Calculated properties

| Crystal | Symmetry | System | Functional | Remark | Result |
|---|---|---|---|---|---|
| FePd7 intermetallic | #69 | Ni on the Pd site (next to 12 Pd), 1-in-28 replacement | r²SCAN+rVV10 | - | density of states within about 0.4 eV of the Fermi level 0.859 states/eV per atom; spin polarisation near the Fermi level -37.15 %; net spin moment of the cell 24.11 μB; largest spin moment on one atom 3.601 μB |
| Ag5Cu2 intermetallic | #166 | Zn on the Ag site (site 1 of 3), 1-in-20 replacement | r²SCAN+D3(BJ) | doubtful | density of states within about 0.4 eV of the Fermi level 0.237 states/eV per atom |
| MgHfTi2C (magnesium hafnium titanium carbide) | #123 | - | SCAN | - | density of states within about 0.4 eV of the Fermi level 0.577 states/eV per atom |
| NiCuAl4 intermetallic | #164 | - | r²SCAN-L | - | density of states within about 0.4 eV of the Fermi level 0.382 states/eV per atom |
| PtNi4CuAl6 intermetallic | #99 | neutral Pt antisite on the Al site (next to 6 Al, 2 Cu and 6 Ni), supercell of 24 atoms | r2SCAN meta-GGA | - | density of states within about 0.4 eV of the Fermi level 0.395 states/eV per atom |
| CrPt2Ni intermetallic | #123 | - | HISS | - | density of states within about 0.4 eV of the Fermi level 0.473 states/eV per atom; spin polarisation near the Fermi level 20.30 %; largest spin moment on one atom 3.614 μB |
| Ta4MoCr intermetallic | #123 | - | OFR2 | - | density of states within about 0.4 eV of the Fermi level 1.043 states/eV per atom |
| Mg5ZnIn2 | C2/m | - | MS-PBEl | - | density of states within about 0.4 eV of the Fermi level 0.373 states/eV per atom |
| Ba5La3S8 (barium lanthanum sulfide) | #166 | Se on the S site (next to 4 Ba and 2 La), 1-in-16 replacement | HSE06 hybrid DFT | - | density of states within about 0.4 eV of the Fermi level 0.281 states/eV per atom |
| Fe2SSe | #99 | neutral missing Fe atom, supercell of 32 atoms | rVV10 | doubtful | density of states within about 0.4 eV of the Fermi level 0.703 states/eV per atom; spin polarisation near the Fermi level -7.76 %; net spin moment of the cell 0.927 μB; largest spin moment on one atom 1.259 μB |
| AuCu4In intermetallic | #216 | Pb on the In site, 1-in-4 replacement | r2SCAN meta-GGA | - | density of states within about 0.4 eV of the Fermi level 0.337 states/eV per atom |
| SrNiAl2 intermetallic | #63 | - | rev-vdW-DF2 | - | density of states within about 0.4 eV of the Fermi level 0.507 states/eV per atom |
| C14 Laves phase KAg2 | - | - | DFT (PBEsol) | - | density of states within about 0.4 eV of the Fermi level 0.264 states/eV per atom |
| MgZrPdZn intermetallic | #216 | - | r²SCAN+SOC | - | density of states within about 0.4 eV of the Fermi level 0.467 states/eV per atom |
| La3Pt7Ag2 intermetallic | #12 | Au on the Ag site, 1-in-6 replacement | DFT (PBEsol) | - | density of states within about 0.4 eV of the Fermi level 0.560 states/eV per atom |
| Sc8PdCu2 intermetallic | #12 | neutral missing Cu atom, supercell of 33 atoms | r²SCAN+D3(BJ)-ATM | - | density of states within about 0.4 eV of the Fermi level 0.932 states/eV per atom |